compound  space group  method  result
Zn11PdHf  C2/m  r2SCAN  size of the Pd NMR quadrupolar coupling C_Q 26.5 MHz; frequency of the uppermost Pd NQR line 7.86 MHz
UAgLiTe3  Cmcm  r2SCAN+rVV10  NN Ag–Te separation 2.75 Å; NN Li–Te separation 3.07 Å; NN U–Te separation 3.09 Å